{"formula": "isolated neutral Ne–Os atom pair", "case": "energetically lowest electronic state obtained", "xc": "scalar-relativistic r2SCAN", "energy of the next electron configuration found above the lowest (0.3 Å apart) [eV]": 0.46, "energy of the next electron configuration found above the lowest (0.35 Å apart) [eV]": 0.51, "energy of the next electron configuration found above the lowest (0.4 Å apart) [eV]": 0.27, "energy of the next electron configuration found above the lowest (0.45 Å apart) [eV]": 0.15, "energy of the next electron configuration found above the lowest (0.5 Å apart) [eV]": 0.24, "energy of the next electron configuration found above the lowest (0.8 Å apart) [eV]": 0.91}
{"formula": "isolated neutral Li–Tc atom pair", "case": "energetically lowest electronic state obtained", "xc": "scalar-relativistic r2SCAN", "energy of the next electron configuration found above the lowest (0.35 Å apart) [eV]": 0.61, "energy of the next electron configuration found above the lowest (0.4 Å apart) [eV]": 0.05, "energy of the next electron configuration found above the lowest (0.45 Å apart) [eV]": 0.40, "energy of the next electron configuration found above the lowest (0.5 Å apart) [eV]": 0.80, "energy of the next electron configuration found above the lowest (0.6 Å apart) [eV]": 0.97, "energy of the next electron configuration found above the lowest (0.7 Å apart) [eV]": 0.95}
{"formula": "isolated neutral Se–W atom pair", "case": "energetically lowest electronic state obtained", "xc": "scalar-relativistic r2SCAN", "energy of the next electron configuration found above the lowest (1.4 Å apart) [eV]": 0.86, "energy of the next electron configuration found above the lowest (1.5 Å apart) [eV]": 0.85, "energy of the next electron configuration found above the lowest (1.6 Å apart) [eV]": 0.86, "energy of the next electron configuration found above the lowest (1.8 Å apart) [eV]": 0.48, "energy of the next electron configuration found above the lowest (2 Å apart) [eV]": 0.02, "energy of the next electron configuration found above the lowest (2.2 Å apart) [eV]": 0.42}
{"formula": "an isolated pair of neutral Rb and Hg atoms", "case": "lowest electronic state found", "xc": "scalar-relativistic r2SCAN", "energy of the next electron configuration found above the lowest (1.8 Å apart) [eV]": 0.46, "energy of the next electron configuration found above the lowest (2 Å apart) [eV]": 0.27, "energy of the next electron configuration found above the lowest (2.2 Å apart) [eV]": 0.11, "energy of the next electron configuration found above the lowest (2.4 Å apart) [eV]": 0.04, "energy of the next electron configuration found above the lowest (2.6 Å apart) [eV]": 0.20, "energy of the next electron configuration found above the lowest (2.8 Å apart) [eV]": 0.35}
{"formula": "isolated neutral S–Br atom pair", "case": "energetically lowest electronic state obtained", "xc": "scalar-relativistic r2SCAN", "energy of the next electron configuration found above the lowest (0.2 Å apart) [eV]": 0.98, "energy of the next electron configuration found above the lowest (0.3 Å apart) [eV]": 0.21, "energy of the next electron configuration found above the lowest (0.4 Å apart) [eV]": 0.21, "energy of the next electron configuration found above the lowest (0.45 Å apart) [eV]": 0.30, "energy of the next electron configuration found above the lowest (0.5 Å apart) [eV]": 0.08, "energy of the next electron configuration found above the lowest (0.6 Å apart) [eV]": 0.10}
{"formula": "isolated neutral O–S atom pair", "case": "energetically lowest electronic state obtained", "xc": "scalar-relativistic r2SCAN", "energy of the next electron configuration found above the lowest (0.1 Å apart) [eV]": 0.41, "energy of the next electron configuration found above the lowest (0.125 Å apart) [eV]": 0.33, "energy of the next electron configuration found above the lowest (0.6 Å apart) [eV]": 0.99}
{"formula": "an isolated pair of neutral La and Hg atoms", "case": "lowest electronic state found", "xc": "scalar-relativistic r2SCAN", "energy of the next electron configuration found above the lowest (1.2 Å apart) [eV]": 0.44, "energy of the next electron configuration found above the lowest (1.3 Å apart) [eV]": 0.46, "energy of the next electron configuration found above the lowest (1.4 Å apart) [eV]": 0.37, "energy of the next electron configuration found above the lowest (1.5 Å apart) [eV]": 0.20, "energy of the next electron configuration found above the lowest (1.6 Å apart) [eV]": 0.01, "energy of the next electron configuration found above the lowest (1.8 Å apart) [eV]": 0.17}
{"formula": "isolated neutral Ne–Cr atom pair", "case": "energetically lowest electronic state obtained", "xc": "scalar-relativistic r2SCAN", "energy of the next electron configuration found above the lowest (1.5 Å apart) [eV]": 0.25, "energy of the next electron configuration found above the lowest (1.6 Å apart) [eV]": 0.09, "energy of the next electron configuration found above the lowest (1.8 Å apart) [eV]": 0.58, "energy of the next electron configuration found above the lowest (2 Å apart) [eV]": 0.90}
{"formula": "isolated neutral Cr–Rh atom pair", "case": "energetically lowest electronic state obtained", "xc": "scalar-relativistic r2SCAN", "energy of the next electron configuration found above the lowest (1 Å apart) [eV]": 0.30, "energy of the next electron configuration found above the lowest (1.1 Å apart) [eV]": 0.08, "energy of the next electron configuration found above the lowest (1.2 Å apart) [eV]": 0.16, "energy of the next electron configuration found above the lowest (1.3 Å apart) [eV]": 0.36, "energy of the next electron configuration found above the lowest (1.4 Å apart) [eV]": 0.38, "energy of the next electron configuration found above the lowest (1.5 Å apart) [eV]": 0.12}
{"formula": "isolated neutral H–Ru atom pair", "case": "energetically lowest electronic state obtained", "xc": "scalar-relativistic r2SCAN", "energy of the next electron configuration found above the lowest (0.6 Å apart) [eV]": 0.82, "energy of the next electron configuration found above the lowest (0.7 Å apart) [eV]": 0.81, "energy of the next electron configuration found above the lowest (0.8 Å apart) [eV]": 0.74, "energy of the next electron configuration found above the lowest (0.9 Å apart) [eV]": 0.64, "energy of the next electron configuration found above the lowest (1 Å apart) [eV]": 0.54, "energy of the next electron configuration found above the lowest (1.1 Å apart) [eV]": 0.44}
{"formula": "isolated neutral Ni–Au atom pair", "case": "energetically lowest electronic state obtained", "xc": "scalar-relativistic r2SCAN", "energy of the next electron configuration found above the lowest (1.4 Å apart) [eV]": 0.21, "energy of the next electron configuration found above the lowest (1.5 Å apart) [eV]": 0.06, "energy of the next electron configuration found above the lowest (1.6 Å apart) [eV]": 0.01, "energy of the next electron configuration found above the lowest (1.8 Å apart) [eV]": 0.05, "energy of the next electron configuration found above the lowest (2 Å apart) [eV]": 0.02, "energy of the next electron configuration found above the lowest (2.2 Å apart) [eV]": 0.06}
{"formula": "an isolated pair of neutral Os and Au atoms", "case": "lowest electronic state found", "xc": "scalar-relativistic r2SCAN", "energy of the next electron configuration found above the lowest (1.8 Å apart) [eV]": 0.37, "energy of the next electron configuration found above the lowest (2.2 Å apart) [eV]": 0.16, "energy of the next electron configuration found above the lowest (2.4 Å apart) [eV]": 0.20}
{"formula": "isolated neutral F–Re atom pair", "case": "energetically lowest electronic state obtained", "xc": "scalar-relativistic r2SCAN", "energy of the next electron configuration found above the lowest (0.35 Å apart) [eV]": 0.19, "energy of the next electron configuration found above the lowest (0.45 Å apart) [eV]": 0.20, "energy of the next electron configuration found above the lowest (0.5 Å apart) [eV]": 0.59, "energy of the next electron configuration found above the lowest (0.6 Å apart) [eV]": 0.87, "energy of the next electron configuration found above the lowest (0.7 Å apart) [eV]": 0.51, "energy of the next electron configuration found above the lowest (1.3 Å apart) [eV]": 0.27}
{"formula": "isolated neutral V–Cu atom pair", "case": "energetically lowest electronic state obtained", "xc": "scalar-relativistic r2SCAN", "energy of the next electron configuration found above the lowest (1.6 Å apart) [eV]": 0.06, "energy of the next electron configuration found above the lowest (1.8 Å apart) [eV]": 0.12, "energy of the next electron configuration found above the lowest (2 Å apart) [eV]": 0.13}
{"formula": "isolated neutral Ga–Sn atom pair", "case": "energetically lowest electronic state obtained", "xc": "scalar-relativistic r2SCAN", "energy of the next electron configuration found above the lowest (1.8 Å apart) [eV]": 0.71, "energy of the next electron configuration found above the lowest (2 Å apart) [eV]": 0.03, "energy of the next electron configuration found above the lowest (2.2 Å apart) [eV]": 0.49, "energy of the next electron configuration found above the lowest (2.4 Å apart) [eV]": 0.87}
{"formula": "isolated neutral H–Mn atom pair", "case": "energetically lowest electronic state obtained", "xc": "scalar-relativistic r2SCAN", "energy of the next electron configuration found above the lowest (0.05 Å apart) [eV]": 0.05, "energy of the next electron configuration found above the lowest (0.07 Å apart) [eV]": 0.11, "energy of the next electron configuration found above the lowest (0.1 Å apart) [eV]": 0.21, "energy of the next electron configuration found above the lowest (0.125 Å apart) [eV]": 0.21, "energy of the next electron configuration found above the lowest (0.15 Å apart) [eV]": 0.17, "energy of the next electron configuration found above the lowest (0.2 Å apart) [eV]": 0.13}